amorphous Ga2O3, O atom (bonded to 3 Ga; 3.61 Å from the defect) at interstitial H (charge +1; as a hydroxyl; nearest metals Ga at 2.4 Å, Ga at 2.7 Å, Ga at 3.1 Å, Ga at 3.3 Å and Ga at 3.3 Å)
functional: DFT (r2SCAN)
remark: such values missed their lab check; a learned potential made the glass
¹⁷O quadrupole coupling constant (C_Q): 6.22 MHz
η (EFG): 0.06

the reaction Si3H8* → SiH3SiH2SiH2* + H* on Co/Si-terminated CoSi(100) precovered with 2.6 acac per nm², 1.56 nm² cell, acac: acetylacetonate
functional: harmonic transition-state theory on r²SCAN+rVV10//rev-vdW-DF2
remark: the same calculation in rev-vdW-DF2 missed its lab check on clean surfaces' barriers; the slab's lower magnetic state isn't used
log10 of the reverse rate constant in s⁻¹ at 300 °C, per site at unit coverages: 6.7
log₁₀ of the reaction probability per gas-surface collision at 300 °C, without blocking by the layer: 0.0

Ge at the Σ3 symmetric tilt boundary with (112) boundary plane and [1-10] tilt axis in fcc Cu, solute swapped for a Cu atom 1.1 Å from the plane of the boundary, one per 0.63 nm² of boundary area
functional: DFT (r2SCAN)
remark: this method missed its lab check
solute segregation energy, referenced to a substitutional site in bulk Cu (negative values favour segregation): -0.11 eV

short-circuited TiN(111)/HfO2(001)/TiN(111) capacitor with a polar Pca2_1 film and Ti-terminated electrodes, 8 cation planes thick, rock-salt TiN strained to fit the film, abrupt single-domain model, polarization counted from cubic fluorite, with 1/2 O removed and 1/2 F added for each outermost cation at its top interface, polarized toward the top interface, at the interface that the polarization points toward
functional: r²SCAN+rVV10
remark: not checked against measurements
areal density of contacts between oxygen in the film and titanium in the electrode: 10.2 per nm²
minimum d(O–Ti) across the interface (film O, electrode Ti): 2.09 Å
mean interfacial bond length between film O and electrode Ti: 2.17 Å
areal density of contacts between fluorine in the film and titanium in the electrode: 3.8 per nm²
minimum d(F–Ti) across the interface (film F, electrode Ti): 2.12 Å
mean interfacial bond length between film F and electrode Ti: 2.14 Å

α-quartz SiO2 (#154), C-S pair (C_Si–S_O), charge +1, spin 1/2, about C1 symmetry, nucleus: O with 2 Si at 1.61 Å, 3.15 Å from the atom with the most spin
functional: hybrid DFT (HSE06)
a_iso(¹⁷O): -3.24 MHz
¹⁷O anisotropic HFCC A_aniso (A∥ = A_iso + 2A_aniso): -1.30 MHz
¹⁷O CQ: -5.40 MHz
quadrupole asymmetry parameter: 0.13
N↑ − N↓ in the atom's Voronoi cell: 0.009 electrons
p contribution to the site's PAW-sphere spin magnetisation: 0.005 electrons

reaction Ru(CH2CHCHCH2)(PhEt)* → Ru(cyclo[C(CHCH3)CHCHCHCHCH])(CH2CHCHCH2)* + H* on Ru(0001) precovered with 10.1 H per nm², 1.59 nm² cell, PhEt: ethylbenzene
functional: harmonic transition-state theory on rev-vdW-DF2
remark: this method missed its lab check on clean surfaces' barriers; an adsorbate's ring lies on the surface, and has nearly left its metal; the search may have missed a lower arrangement of the layer; may be too fast, as any rise to the separated fragments isn't counted
log10 kf(200 °C) in s⁻¹: 9.0
log10 kf(300 °C) in s⁻¹: 9.6
log10 kf(400 °C) in s⁻¹: 10.0

zircon-type ZrSiO4, H-H pair (H_i–H_i), charge -1, spin 1/2, about C1 symmetry, nucleus: H with 1 H at 0.74 Å and 2 Zr at 2.31 to 2.46 Å, part of the defect, 2.31 Å from the atom with the most spin
functional: DD-PBE0 on HSE06 geometries
remark: this charge is never the stable one
isotropic hyperfine constant a of the ¹H nucleus: -10.8 MHz
¹H anisotropic hyperfine constant b (A∥ = a + 2b): 10.3 MHz
N↑ − N↓ in the atom's Voronoi cell: 0.070 electrons

amorphous oxide of In and Zn in the atomic ratio 1:2, Zn atom (bonded to 4 O; 3.56 Å from the defect) at an O vacancy (charge 0; the missing O was bonded to 3 In and 2 Zn; nearest metals Zn at 1.6 Å, In at 1.9 Å, In at 2.4 Å, Zn at 2.4 Å and In at 2.7 Å)
functional: LAK on r²SCAN geometries
remark: such values missed their lab check; a learned potential made the glass; includes a lasting rearrangement of the glass
nuclear quadrupole coupling constant C_Q of ⁶⁷Zn: -9.1 MHz

GaN (P63mc), Sc on Ga's site at the threading edge (a-type) dislocation, Burgers vector 1/3⟨11-20⟩, line along [0001], glide plane (1-100), core structure: 5/7 ring, one defect per 10.4 Å of line
functional: DFT (r2SCAN)
remark: this method missed its lab check in Si
defect–dislocation binding energy at EF = EV + 1.14 eV, positive for attraction: 1.00 eV
defect–dislocation binding energy at EF = EV + 1.99 eV, positive for attraction: 1.16 eV

the reaction Cu(hfac)(cod)* → Cu(cyclo[CCH2CH2CHCHCH2CH2CH])(hfac)* + H* on Al-terminated θ-CuAl2(001), cod: 1,5-cyclooctadiene, hfac: hexafluoroacetylacetonate
functional: harmonic transition-state theory on optB88-vdW//rev-vdW-DF2
remark: the same calculation in rev-vdW-DF2 missed its lab check on barriers; a lower path, on which other bonds change too, may exist; it probably has a faster way to split
log₁₀ of the surface reaction probability per collision from the gas phase at 300 °C: 0.0

HfN (#225), randomly distributed Ru_Hf substitutional defects, defect-to-lattice-site ratio 2.9:100, corresponding to 6% of the hafnium positions
functional: DFT (PBEsol)
remark: many defects may have changed form on relaxing
typical Ru–Ru nearest-neighbor distance: 4.70 Å
typical dNN(Ru→Hf): 2.65 Å
typical dNN(Ru→N): 2.05 Å
typical Hf–Hf nearest-neighbor distance: 3.12 Å
typical dNN(Hf→N): 2.21 Å
typical N–N nearest-neighbor distance: 3.07 Å

gas-phase dissociative ionization e⁻ + LaCl2(NEtMe) → LaCl2 + NEtMe⁺ (rearranged) + 2 e⁻
functional: CCSD(T)//ωB97X-D3(BJ)
remark: not checked against measurements
0 K thermochemical threshold energy: 9.10 eV

hydroxylated hexagonal La2O3(0001), with 10.0 OH per nm², reaction O-H* + Ti(NMe2)4 → O-Ti(NMe2)3* + HNMe2 (first ligand exchange), 1.20 nm² cell
functional: transition-state theory on HSE06-D3(BJ)//r²SCAN+rVV10
remark: r2SCAN+rVV10 missed its lab check on barriers
log10(k/s⁻¹) from the adsorbed state at 100 °C: 10.8
log10(k/s⁻¹) from the adsorbed state at 200 °C: 11.3
log10(k/s⁻¹) from the adsorbed state at 300 °C: 11.7
log10(k/s⁻¹) from the adsorbed state at 400 °C: 11.9

ZnCl2(s) (Pna21), etch reaction ZnCl2(s) + Htfac(g) → ZnCl(tfac)(g) + HCl(g) (tfac = trifluoroacetylacetonate)
functional: RPBE//r²SCAN+rVV10
remark: only r2SCAN+rVV10 has a lab check's verdict
overall reaction energy per removed atom: 0.81 eV

alpha-Al2O3, N-Cu pair (N_O–Cu_i), charge state 0
functional: DFT (r2SCAN)
remark: such values missed their lab check, which had only other elements
Al 2p EB(defective) − EB(pristine) in the initial-state picture for an atom 1.8 Å from the defect centre: -0.30 eV
initial-state Al 2p BE shift vs. pristine bulk (one atom at 2.1 Å from the defect center, lower-valued of 2 distinct environments there): -0.40 eV
initial-state ΔEB(Al 2p) w.r.t. perfect crystal (one atom at r = 2.1 Å from defect center, higher-valued of 2 site types at this r): -0.32 eV
Al 2p EB(defective) − EB(pristine) in the initial-state picture for an atom 2.7 Å from the defect centre: -0.45 eV
Al 2p EB(defective) − EB(pristine) in the initial-state picture for an atom 2.9 Å from the defect centre: 0.20 eV
Al 2p EB(defective) − EB(pristine) in the initial-state picture for an atom 5.4 Å from the defect centre: 0.21 eV

HCHO* → CH2* + O* on Cp-precovered Ir(111) (1.9 Cp/nm²), cell cross-section 1.61 nm^2
functional: r²SCAN+rVV10//rev-vdW-DF2
remark: the same calculation in rev-vdW-DF2 missed its lab check on clean surfaces' barriers; the layer has a lower arrangement that the search missed; any barrier to entering the layer is left out
transition-state energy relative to the gas-phase reactant: -0.19 eV

ScAl (#221), Y diffusion by exchange with a vacancy, initial configuration Y on Al site plus V(Al), ground-state pair has Y shifted to the Sc site
functional: DFT (r2SCAN)
remark: not checked against measurements; the whole cell distorts, so it may depend on the cell's size; an upper bound; activation energies built on it missed their lab check
Em (3D): 3.18 eV
energy of the highest solute–vacancy exchange transition state above the lowest-energy solute–vacancy pair: 1.93 eV

amorphous Ga-Zn oxide (Ga:Zn = 1:2), O atom (bonded to 1 Ga and 2 Zn at 1.83 to 2.00 Å), defect-free, quenched sample 7
functional: r²SCAN with semicore states
remark: such values missed their lab check; a learned potential made the glass
¹⁷O quadrupole coupling constant (C_Q): 3.28 MHz

electron-impact dissociative ionization of gaseous Pd(OH)(hfac) to neutral Pd(OH) and a rearranged hfac⁺ cation, with 2 electrons leaving, hfac: hexafluoroacetylacetonato
functional: B2GP-PLYP-D3(BJ)//ωB97X-D3(BJ)
remark: not checked against measurements
0 K thermochemical threshold energy: 13.16 eV

parallel bilayer of H-WTe2 on ZrS2 in AbC AbA stacking, stacking listed bottom to top, anions in uppercase, layers strained to a common in-plane lattice constant
functional: DFT (LDA)
remark: not checked against measurements; rough, as the gap is nearly or fully closed
E_VBM − E_vac (top side): -5.020 eV
EC − E_vac,top: -5.040 eV

amorphous oxide of Ga and Zn in the atomic ratio 1:1, Zn atom (bonded to 5 O at 1.98 to 2.35 Å), melt-quench model no. 5, without defects
functional: r²SCAN with semicore states
remark: such values missed their lab check; a learned potential made the glass
nuclear quadrupole coupling constant C_Q of ⁶⁷Zn: -23.1 MHz

amorphous In-Ga oxide (In:Ga = 1:1), In atom (bonded to 6 O; to 7 O without the defect; 2.21 Å from the defect) at an O vacancy holding one H (charge -1; as H on metal; the missing O was bonded to 2 In and 2 Ga; nearest metals Ga at 1.9 Å, In at 2.1 Å, In at 2.2 Å, Ga at 2.3 Å and Ga at 3.6 Å)
functional: DFT (r2SCAN)
remark: such values missed their lab check, which had only other elements; a learned potential made the glass; metals trap two of the electrons, and in HSE06 such forms are almost never as stable as charge +1
¹¹⁵In C_Q: -114 MHz
η (EFG): 0.46

hydroxylated (-111) surface of monoclinic HfO2 with 2.3 terminal and 2.3 bridging OH groups per nm², Ta atom (in C8H24N4Ta; bonded to 4 N, and to 2 O of the surface) of the adsorbed product of the step O-H* + Ta(NMe2)5 → O-Ta(NMe2)4* + HNMe2, adsorbate coverage of 0.76 per nm²
functional: r²SCAN+rVV10
remark: the product may have lower forms
shortest Ta–N bond length: 1.99 Å
length of the longest tantalum–nitrogen bond: 2.29 Å
shortest adsorbate–surface Ta–O distance: 1.97 Å
length of the longest bond from tantalum to surface oxygen: 2.21 Å
vertical position with respect to the top non-H surface atom prior to adsorption: 1.2 Å

one B atom on free-standing monolayer h-BN with a four-atom hole (one B and its three neighbours)
functional: r²SCAN+rVV10
remark: not checked against measurements; roughly relaxed, and needn't be a minimum or a saddle
total energy referenced to the isolated atom, held at the widest channel's constriction: -0.07 eV

amorphous In-Ga oxide (In:Ga = 2:1), In atom (bonded to 4 O; 3.42 Å from the defect) at an O vacancy holding one H (charge +1; as H on metal; the missing O was bonded to 4 In; nearest metals In at 2.1 Å, In at 2.1 Å, In at 2.4 Å, In at 2.5 Å and Ga at 3.4 Å)
functional: HSE06 on r²SCAN geometries
remark: such values missed their lab check, which had only other elements; a learned potential made the glass
¹¹⁵In C_Q: -164 MHz

Ca/W co-doped tetragonal Hf0.5Zr0.5O2 (P42/nmc) with 3.12% Ca and 3.12% W on the cation sites, σ = 0, single SQS configuration, Hf15Zr15CaWO64
functional: r²SCAN+rVV10
CN_eff(W): 4.2
average length of bonds to W: 1.830 Å
CN_eff(O): 3.2
average length of bonds to O: 2.128 Å

bare Ge(100) slab with p(2×2) dimer buckling, Cl atom (in Cl5Si2; bonded to Si; Cl-Si 2.08 Å) of reacted Si2Cl6 (split into Cl5Si2 (on Ge) and Cl (on Ge)), adsorbate coverage of 0.78 per nm²
functional: HSE06 ΔSCF on r²SCAN+rVV10 geometries
remark: its lab check passed, but had no case like this; other products may be lower
Cl 2p3/2 binding energy (referenced to the vacuum level of the adsorbate-free surface, calibrated to one measured line): 204.90 eV

Cl_O in amorphous In-Zn oxide (In:Zn = 1:5), EF = EC, with ½Cl2 and ½O2 as reference states
functional: DD-PBE0
remark: a learned potential made the glass; not checked against measurements; the sites that gave a value needn't be typical; some sites trap no further electrons; some of its traps are shallow in r2SCAN, and may ionise in a larger cell
standard deviation of the defect formation energy across sites (q = -1): 1.12 eV

bare tetragonal SrTiO3(001), SrO-ended, ordered monolayer of the sulfonic acid C6H6O3S (R-SO3H → RSO3* + H*, R = phenyl, H* on a surface anion), areal density 3.3 nm⁻², 1-molecule supercell
functional: rev-vdW-DF2
remark: this kind of calculation missed its lab check
film thickness from the topmost atom of the uncoated substrate to the topmost atom of the monolayer, ignoring hydrogen: 6.9 Å

reaction TiCpCl3* → TiCl3* + (Cp)* on Al-terminated γ-TiAl(110) precovered with 19.0 Ti per nm², cell cross-section 1.37 nm^2
functional: harmonic transition-state theory on rev-vdW-DF2
remark: this method missed its lab check on clean surfaces' barriers; the barrier may be far too high, as the path may not begin at the reactant's lowest pose; the surface itself rearranges; the layer rearranges into a lower form than its reference; the path may rise further; only an estimate, as no saddle converged; may be too fast, as any rise to the separated fragments isn't counted
log₁₀ of the surface reaction probability per collision from the gas phase at 300 °C: 0.0

SiH3SiH2SiH2 adsorbed on Si-terminated TaSi2(10-12) precovered with 7.9 Br per nm², 1.53 nm² cell
functional: optB88-vdW//rev-vdW-DF2
remark: the same calculation in rev-vdW-DF2 missed its lab check on clean surfaces; the surface itself rearranges; the layer rearranges into a higher form than its reference, and a lower one may exist; the layer has a lower arrangement that the search missed; may include a further rebuilding of the surface
E_form using SiH4 gas and H2 gas as references: -0.03 eV

amorphous oxide of In and Ga in the atomic ratio 1:5, Ga atom (bonded to 4 O; 3.53 Å from the defect) at an O vacancy with two H 4.0 and 5.8 Å away (charge +2; as one H on metal and a hydroxyl; the missing O was bonded to 3 Ga; the metals nearest to the vacant site are Ga at 2.1 Å, Ga at 2.2 Å, Ga at 2.6 Å, Ga at 2.8 Å and Ga at 3.0 Å)
functional: DFT (r2SCAN)
remark: such values missed their lab check; a learned potential made the glass; includes a lasting rearrangement of the glass; the sign means little, as η is near 1
nuclear quadrupole coupling constant C_Q of ⁷¹Ga: 20.1 MHz
η (EFG): 0.97